| Crystal | System | Method | Remark | O-Hf bond length (min) [Å] | Longest O–Hf bond [Å] | Substrate–adsorbate bond distance d(O–Si) [Å] |
|---|---|---|---|---|---|---|
| pristine (-111) facet of m-HfO2 | surface O atom (bonded to 2 Hf, and to Si of the adsorbate; 0.1 Å above the adsorbate-free surface's top heavy atom) beside reacted SiH2(NHtBu)2 (split into C4H12NSi (on Hf and O) and C4H10N (on Hf)), coverage 0.76 per nm² | r2SCAN+rVV10 | other products may be lower | 2.14 | 2.27 | 1.61 |